First-principles data

Task: estimate the transition-state theory on rev-vdW-DF2//r2SCAN+rVV10 result for the reaction MoO2Cl2 → MoO2Cl2* (between the inhibitors) at a full inhibitor layer of acetylacetone (enol) (bound by Hacac → C5H7O2* + ½ H2; 2.7 per nm²) on bare W(110) (1.48 nm² cell, gas at 10 Pa) (remark: not checked against measurements; from a constrained structure, not a true saddle; the top may be a constrained point on the way into the layer; with estimated vibrations).
Answer: log10 of the forward rate constant from the adsorbed state (s⁻¹) at 400 °C 8.0

Q: What does transition-state theory on optB88-vdW//r2SCAN+rVV10 give for the reaction [C6H4N3]* + Ru(tmm)(CO)3 → [C6H4N3]Ru(tmm)(CO)2* + CO (Ru(tmm)(CO)3 = tricarbonyl(trimethylenemethane)ruthenium) at a full inhibitor layer of benzotriazole (bound by benzotriazole → C6H4N3* + ½ H2; 5.0 per nm²) on bare TiN(100) (1.78 nm² cell, gas at 10 Pa) (remark: not checked against measurements; from a constrained structure, not a true saddle; other bonds change too; with estimated vibrations)?
A: The log10 of the forward rate constant from the adsorbed state (s⁻¹) at 250 °C is -48.3.

Q: What does transition-state theory on HSE06-D3(BJ)//r2SCAN+rVV10 give for the reaction O-[C5H13O2Si]* + MoF6 → O-MoF5* + [C5H13O2Si]F at a full inhibitor layer of trimethoxy(propyl)silane (bound by Si(nPr)(OMe)3 + H* → SiC5H13O2* + CH4O; 2.8 per nm²), less one molecule per cell, on a-SiO₂ (4.1 OH/nm²) (in-plane cell area 1.45 nm², pressure of the gas 10 Pa) (remark: not checked against measurements; from a constrained structure, not a true saddle; one patch of a glass that a learned potential made; the slab has a lower form; with estimated vibrations)?
A: The log10 of the forward rate constant from the adsorbed state (s⁻¹) at 400 °C is -3.7.

Q: What does transition-state theory on rev-vdW-DF2//r2SCAN+rVV10 give for the reaction [C5H14NSi]* + Ru(EtCp)(dmpd) → dmpd* + [C5H14NSi]Ru(EtCp)* (Ru(EtCp)(dmpd) = (2,4-dimethylpentadienyl)(ethylcyclopentadienyl)ruthenium) at a full inhibitor layer of (dimethylamino)trimethylsilane (bound by SiMe3(NMe2) → SiC5H14N* + ½ H2; 1.9 per nm²) on clean Ru(0001) (in-plane cell area 1.57 nm², pressure of the gas 10 Pa) (remark: not checked against measurements; from a constrained structure, not a true saddle; with estimated vibrations)?
A: The log10 of the forward rate constant from the adsorbed state (s⁻¹) at 250 °C is -30.0.

Q: What does transition-state theory on rev-vdW-DF2//r2SCAN+rVV10 give for the reaction O-[C3H9Si]* + MoCl5 → O-MoCl4* + [C3H9Si]Cl at a full inhibitor layer of (dimethylamino)trimethylsilane (bound by SiMe3(NMe2) + H* → SiC3H9* + C2H7N; 2.0 per nm²) on β-Si3N4(0001) with 6.0 OH and 6.0 NH per nm² (1.50 nm² cell, gas at 10 Pa) (remark: not checked against measurements; from a constrained structure, not a true saddle; the slab has a lower form; with estimated vibrations)?
A: The log10 of the forward rate constant from the adsorbed state (s⁻¹) at 400 °C is -2.8.

Task: estimate the transition-state theory on rev-vdW-DF2//r2SCAN+rVV10 result for the reaction GaCl3 → GaCl2* + Cl* on a-Al₂O₃ (7.2 OH/nm²) (in-plane cell area 1.11 nm², pressure of the gas 10 Pa) (remark: this method missed its lab check on sticking probabilities; a higher saddle may lie on the way; includes a surface proton's move; one patch of a glass that a learned potential made; other bonds change too; the slab has a lower form).
Answer: log10 of the forward rate constant from the adsorbed state (s⁻¹) at 250 °C 7.9

Q: What does transition-state theory on rev-vdW-DF2//r2SCAN+rVV10 give for the reaction O-H* + HfCp2Cl2 → O-Hf(C5H5)2Cl* + HCl (HfCp2Cl2 = dichlorobis(cyclopentadienyl)hafnium) at a full inhibitor layer of butanethiol (bound by BuSH + OH* → C4H9S* + H2O; 3.3 per nm²) on a-HfO₂ (6.7 OH/nm²) (in-plane cell area 1.19 nm², pressure of the gas 10 Pa) (remark: not checked against measurements; from a constrained structure, not a true saddle; one patch of a glass that a learned potential made; the products lie above the transition state; the top may be a constrained point on the way into the layer; with estimated vibrations)?
A: The log10 of the forward rate constant from the adsorbed state (s⁻¹) at 250 °C is -5.1.

Q: What does transition-state theory on rev-vdW-DF2//r2SCAN+rVV10 give for the reaction N-H* + MoCl5 → N-MoCl4* + HCl at a full inhibitor layer of (dimethylamino)trimethylsilane (bound by SiMe3(NMe2) + H* → SiC3H9* + C2H7N; 2.5 per nm²), less one molecule per cell, on amorphous Si₂N₂O surface terminated with 1.7 NH₂, 3.4 OH and 3.4 NH groups per nm² (in-plane cell area 1.18 nm², pressure of the gas 10 Pa) (remark: not checked against measurements; its edge-sharing tetrahedra may be unusually reactive; one patch of a glass that a learned potential made; the slab has a lower form; with estimated vibrations)?
A: The log10 of the forward rate constant from the adsorbed state (s⁻¹) at 400 °C is 4.3.